Simulation summary

Q: What does LAK on r2SCAN geometries give for a hydroxyl's O at interstitial H (charge -1; with two electrons trapped on metals) in am-InGaZnO4 (remark: such values missed their lab check; a learned potential made the glass; some sites may ionize in a larger cell; some sites aren't minima in HSE06; most sites include a lasting rearrangement of the glass; most sites are probably less stable than at charge +1)?
A: The ¹⁷O C_Q magnitude (mean of the 7 sites with 1 Ga and 1 Zn neighbors) is 5.47 MHz, the ¹⁷O C_Q magnitude (mean of the 3 sites with 1 Ga and 2 Zn neighbors) is 5.93 MHz, the ¹⁷O C_Q magnitude (mean of the 5 sites with 2 In and 1 Zn neighbors) is 5.51 MHz, the ¹⁷O C_Q magnitude (mean of the 11 sites with 1 In and 1 Ga neighbors) is 6.09 MHz, the size of the quadrupole coupling C_Q of ¹⁷O (mean over the 5 sites where it's bonded to 1 In, 1 Ga and 1 Zn) is 5.73 MHz and the ¹⁷O C_Q magnitude (mean of the 3 sites with 1 In and 1 Zn neighbors) is 6.46 MHz.